Simulation summary

At the PBEsol+DMFT level, ordered NiTe0.5Se1.5 in Pm shows a largest lasting moment of a d shell in the paramagnet of 0.090 μB, a largest instantaneous moment of a d shell of 1.067 μB and a mass enhancement of the quasiparticles of 1.160.

According to DFT-HSE06, Cs3KAg2As2 in Pm has a computed band gap of 1.52 eV.